r²SCAN predicts that an O atom (bonded to 1 In, 1 Ga and 1 Zn; 2.83 Å from the defect) at an O vacancy (charge 0; the missing O was bonded to 2 In, 1 Ga and 1 Zn; nearest metals In at 1.8 Å, In at 1.9 Å, Ga at 2.2 Å, Zn at 2.5 Å and Ga at 3.6 Å) in amorphous oxide with a metal composition of In:Ga:Zn = 1:3:2 (remark: not checked against measurements; a learned potential made the glass; with the core hole its sign may differ) has an initial-state ΔBE(O 1s) vs. the O mean in the defect-free film of -0.26 eV and an initial-state O 1s core-level shift (CLS) from the same atom's binding energy in the pristine structure of -0.04 eV.